[r2SCAN] Y2CrCoO6 (P-6m2, no. 187): total magnetic moment per atom = 0.7 μB per atom
[r2SCAN] CoNi3 (R-3m, no. 166), +3% biaxial strain in the (0001) plane: total magnetic moment per atom = 1.0 μB per atom; vs observed: unstrained Co0.25Ni0.75 (alloy, fcc, Fm-3m): saturation moment per atom = 0.876 μB (298 K)
[RPBE] Mn2CuAl (Pmmm, no. 47): total magnetic moment per atom = 1.4 μB per atom
[PW91] Ru3Ir2Co (P-3m1, no. 164), -1.5% uniaxial strain along [0001]: total magnetic moment per atom = 0.2 μB per atom
[PBEsol] cubic perovskite calcium ruthenium trioxide (remark: not the ground state): total magnetic moment per atom = 0.3 μB per atom
[PBEsol] CaMnSe3 (I4/m, no. 87) (remark: not the ground state; doubtful: the cell's symmetry or starting geometry may have kept it from a lower structure): total magnetic moment per atom = 0.0 μB per atom
[PBE] MnFePtNi (Pmmm, no. 47), +2.4% uniaxial strain along [100]: total magnetic moment per atom = 1.8 μB per atom
[PBE] alpha-NiS (P63/mmc), on the lattice of NiAs: total magnetic moment per atom = 0.0 μB per atom
[rVV10] BaNi2PAs (P4mm), spins alternating (100) planes: total magnetic moment per atom = 0.0 μB per atom
[PBEsol] Cu2NCl (P3m1): total magnetic moment per atom = 0.2 μB per atom
[PBE] HfTi2VS8 (Pmmm, no. 47), +2% biaxial strain in the (100) plane, other dimensions held: total magnetic moment per atom = 0.1 μB per atom
[PBE] FeCoB2 (Amm2, no. 38), -1% uniaxial strain along [100]: total magnetic moment per atom = 0.2 μB per atom